According to DFT (r2SCAN), Ba₂Au₄Ge₅ (Fmmm, #69) has an Au quadrupolar coupling magnitude of 179 MHz and a highest ν_NQR(Au) of 99.5 MHz. At the DFT (r2SCAN) level, the 197Au Mössbauer spectrum of MgAuZn₂ (Pmmn, #59) shows a quadrupole splitting ΔEQ of Au of -0.55 mm/s, an electric field gradient Vzz at Au of -5.06 ×10²¹ V/m² and an asymmetry parameter of the electric field gradient at Au of 0.40. According to r2SCAN with HSE06 band edges, a substitutional Cl impurity at the O site in Sc₂WO₆ (P4₂/mnm, #136) (Wyckoff position 4f (0.29, 0.29, 0), growth conditions most favorable for the defect) (remark: further charges may be stable) has an E_f(q = +1, EF = E_VBM) of -0.96 eV. According to r2SCAN + spin-orbit coupling, holes in orthorhombic Bi2Se3 (Pnma) (remark: The undoped crystal's own electrons and holes change the coefficient by 10 μV/K or more up to 10¹⁸ per cm³ at 600 K and up to 10¹⁹ at 900 K, and the second set's often at heavier doping and lower temperature too. Those values, of which some even have their sign reversed, hang on the gap, and on giving electrons and holes the same relaxation time. r2SCAN usually makes a gap too narrow. HSE06 gives these bands a gap of 0.99 eV) has a S (900 K, doping 1e+18 cm⁻³) of -60 uV/K. According to r2SCAN + spin-orbit coupling, TiCrNi₆ (P6̄m2, #187) has a magnetocrystalline anisotropy energy per unit volume of 0.28 MJ/m³ and a magneto-crystalline anisotropy energy E_MCA of 0.16 meV per magnetic atom. According to r2SCAN+rVV10 with HSE06 band edges, R-3m Bi3Se4(0001) on C2/c Bi2Se3O10(110) (remark: this method failed a lab check: a barrier's change between two metals on one substrate) has an n-type Schottky barrier of 1.32 eV. According to DFT (r2SCAN), Hf₂MoIr (P4/mmm, #123) has an electric field gradient Vzz at Ir of -23.4 ×10²¹ V/m², an asymmetry parameter of the electric field gradient at Ir of 0.00, an Ir quadrupolar coupling magnitude of 462 MHz and a highest ν_NQR(Ir) of 231 MHz. At the DFT (r2SCAN) level, Cu₂CdGeSe₃S (Cm, #8) shows an effective mass of the hole polaron of 0.62 m0.